Computed values

According to r2SCAN ΔSCF on r2SCAN+rVV10 geometries, an Al atom (in C2H6AlO; bonded to O and C, and to 2 O of the surface) of the adsorbed product of the step O-AlEt2* + H2O → O-AlEt(OH)* + C2H6 (earlier: AlEt3 monomer binds at O-H and loses Et as C2H6) on hydroxylated hexagonal La2O3(0001) surface at a coverage of 10.0 OH nm⁻² (areal coverage of 0.83 per square nanometer) (remark: not checked against measurements; one of several forms of this termination; the surface is metastable, as it has a lower form; the product may have lower forms) has an initial-state part of the Al 2p3/2 shift (relative to Al bonded to 3 C in gaseous AlEt3) of -1.05 eV.